Calculated properties

chromium ditelluride, two-dimensional crystal
functional: GGA-PBEsol
remark: not the ground state
DOS within ~0.2 eV of E$_F$: 0.632 states/eV per atom
spin polarization ratio near the Fermi energy: 70.86 %
maximum atom-resolved spin moment: 2.599 μB

CuPt-ordered GaAlAs$_2$ in R3m
functional: GGA-PBEsol
remark: without LO-TO splitting
maximum zone-center phonon frequency (no LO-TO splitting): 358 cm^-1

MoSSe in P-3m1, +4.5% uniaxial strain along [0001], other dimensions held
functional: GFN1-xTB (tight binding)
remark: doubtful: it relaxed to a cell whose proportions differ from the given one's by over 8%
calculated E$_g$^dir: 1.288 eV

TaAsCl, two-dimensional crystal, +1.6% uniaxial strain along a shortest lattice vector
functional: GGA-PBEsol
remark: doubtful: the cells may differ in a second way, such as a distortion that only some of them made, so their differences needn't come from the stated change
DOS within ~0.2 eV of E$_F$: 0.422 states/eV per atom
elastic strain energy: -4.736 meV atom⁻¹
uniaxial stress (tension positive): -1.869 N/m

ZnSiPBi in R3m, at 1.5 GPa
functional: GGA-PBE
calculated band-gap energy: 0.00 eV

Al$_4$NAs$_2$Sb in Pmm2
functional: PET-OMAD-S (machine-learned potential)
cell volume per atom: 20.1 Å^3/atom

intermetallic Au$_3$Ag$_2$In$_2$Sn$_2$ in Imm2, -0.75% biaxial strain in the (100) plane
functional: SevenNet-0 (machine-learned potential)
cell volume per atom: 23.9 Å^3/atom

Sc$_4$InN$_5$ (scandium indium nitride) in Immm
functional: GGA-PBEsol
m$_e$*: 0.29 m0

CdZn$_3$S$_2$Se$_2$ in P3m1, -2.4% uniaxial strain along [1-100]
functional: SevenNet-0+D3(BJ) (machine-learned potential)
elastic strain energy: 2.251 meV atom⁻¹
uniaxial stress σ (positive in tension): -1.330 GPa

NbW in Pm-3m
functional: PET-OMat-S (machine-learned potential)
bulk modulus B: 227 GPa

Hf$_5$Si$_3$ (hafnium silicide) in P6$_3$/mcm, on the lattice of Ti5Si3
functional: GGA-PBEsol
DOS within ~0.4 eV of E$_F$: 0.380 states/eV per atom

KLiNb2O6 in R3
functional: MACE-MPA-0+D3(BJ) (machine-learned potential)
formation energy from the elements: -2.61 eV atom⁻¹

intermetallic FeCoPdNi in Pmmm
functional: GGA-PBE
remark: doubtful
DOS within ~0.2 eV of E$_F$: 0.725 states/eV per atom

IrCoNiSi$_6$ (iridium cobalt nickel silicide) in I4mm, +3% biaxial strain in the (001) plane
functional: PET-MAD-S 1.6 (machine-learned potential)
elastic strain energy: 11.15 meV atom⁻¹
avg. in-plane stress (+ = tension): 4.319 GPa

SnSi$_3$Ge$_4$ in P$\bar{4}$3m
functional: GFN1-xTB (tight binding)
lowest Γ-point phonon frequency excluding acoustic modes (imaginary reported as negative): 50.77 cm^-1

tin in Pm$\bar{3}$m
functional: DFT-LDA
remark: doubtful
mean magnitude of the group velocity on the Fermi surface: 13.49 10⁵ m/s